| crystal | symmetry | case | theory | calculated E_g (direct) [eV] |
|---|---|---|---|---|
| RbKAu6S4 | Cm | -1.5% uniaxial strain along [001] | PBE | 1.450 |